Calculated properties

Compound; Symmetry; Theory; Result
Y3Ag2Sn4; C2/m; DFT-r2SCAN; "CIE 1976 lightness 76; CIE a* 0.00; colour coordinate b* 0.00; C* 1"
Sr2AgCuSe2F2; P-4m2; r2SCAN + SOC; "valence-band spin splitting Δ_v 0.00 meV; spin splitting Δ_CB 0.00 meV"